Computed values

formula	system	theory	remark	¹¹⁵In NQCC (C_Q) [MHz]	electric-field-gradient (EFG) asymmetry η
amorphous InGaZnO4 of low density (5.24 g/cm³)	In atom (bonded to 5 O at 2.05 to 2.24 Å), defect-free, quenched sample 8	r2SCAN	such values missed their lab check, which had only other elements; a learned potential made the glass	141	0.75